Calculated properties

[PBEsol] ordered GaTe0.5Se0.5 [#166]: density of states within about 0.2 eV of the Fermi energy = 0.400 states/eV per atom, mean magnitude of the group velocity on the Fermi surface = 9.595 10⁵ m/s, G_Hill = 22.90 GPa, E_Hill = 61.17 GPa, c11 = 91.67 GPa, c12 = 46.87 GPa
[r2SCAN+rVV10] PtIr2 [P-3m1]: density of states within about 0.2 eV of the Fermi energy = 1.109 states/eV per atom, mean magnitude of the group velocity on the Fermi surface = 4.949 10⁵ m/s
[HSE06] silver(II) fluoride (AgF2) [#14], -0.5% (001) biaxial strain: density of states within about 0.2 eV of the Fermi energy = 0.392 states/eV per atom, E_strain = 0.046 meV per atom, avg. in-plane stress (+ = tension) = -0.134 GPa
[r2SCAN+rVV10] dicobalt silicide (Co2Si) [#225], -1% (001) biaxial strain: density of states within about 0.2 eV of the Fermi energy = 1.219 states/eV per atom, mean magnitude of the group velocity on the Fermi surface = 3.262 10⁵ m/s, spin polarization near E_F = -54.26 %, largest single-site spin moment (m_max) = 0.407 μ_B, E_strain = 2.022 meV per atom, avg. in-plane stress (+ = tension) = -2.926 GPa
[PBEsol] Ca2RhNiZn [Imm2], at 9 GPa: density of states within about 0.2 eV of the Fermi energy = 0.406 states/eV per atom
[HISS+SOC] BaCuZn2 [#166]: density of states within about 0.2 eV of the Fermi energy = 0.476 states/eV per atom, mean magnitude of the group velocity on the Fermi surface = 6.711 10⁵ m/s
[N12] SrZnInGe2 [#44]: density of states within about 0.2 eV of the Fermi energy = 0.336 states/eV per atom
[PBEsol] Ta2CO [P4/mmm]: density of states within about 0.2 eV of the Fermi energy = 0.472 states/eV per atom, mean magnitude of the group velocity on the Fermi surface = 6.379 10⁵ m/s
[LDA] ZrPt2Ge3 [#6]: density of states within about 0.2 eV of the Fermi energy = 0.576 states/eV per atom
[r²SCAN] SrAl2SiSn [#156]: density of states within about 0.2 eV of the Fermi energy = 0.160 states/eV per atom, intraband plasma frequency ω_p (isotropic average) = 2.053 eV, ab-plane unscreened plasma frequency = 2.383 eV, c-axis unscreened plasma energy = 1.137 eV, ρ_0λ averaged over transport directions = 62.17 10⁻¹⁶ Ω m², ρλ figure of merit for basal-plane transport = 48.30 10⁻¹⁶ Ω m²
[r2SCAN+SOC] ordered CuIn0.2Al0.8 [#123]: density of states within about 0.2 eV of the Fermi energy = 0.260 states/eV per atom
[LDA] SrMgHfPt2 [I-4m2]: density of states within about 0.2 eV of the Fermi energy = 0.630 states/eV per atom
[r²SCAN] BaTeSe2 [#99], +1% (001) biaxial strain (remark: doubtful: the k-points may have missed a band edge, or a crossing of bands): density of states within about 0.2 eV of the Fermi energy = 0.028 states/eV per atom
[HISS] RhGa [Pm-3m], on the lattice of CoGa: density of states within about 0.2 eV of the Fermi energy = 0.171 states/eV per atom, mean magnitude of the group velocity on the Fermi surface = 8.649 10⁵ m/s
[PBEsol] TaTiZn4 [#47], at the lattice parameters of ZrTiZn4: density of states within about 0.2 eV of the Fermi energy = 0.663 states/eV per atom, intraband plasma frequency ω_p (isotropic average) = 3.088 eV, ρ_0λ averaged over transport directions = 16.63 10⁻¹⁶ Ω m²
[rev-vdW-DF2] Hf2RuN3 [#71], at the lattice parameters of Hf2NbN3: density of states within about 0.2 eV of the Fermi energy = 0.267 states/eV per atom